We ran B3LYP-D4/C-PCM with no outer waters on [Ti(H2PO4)(H3PO4)(OH)(H2O)3]²⁺(aq) (octahedral, singlet, ligand bound by 2 phosphoryl O, protonated at phosphoryl O ×5; ligand, in any protonation state: phosphate) and found that its minimum bond length between Ti and the ligand's phosphoryl O is 1.878 angstrom, its longest Ti–O(phosphoryl) distance is 1.928 angstrom, its Ti–O(hydroxide) bond distance is 1.750 angstrom, its shortest titanium–water bond length is 2.059 angstrom and its longest Ti–water bond distance is 2.154 angstrom.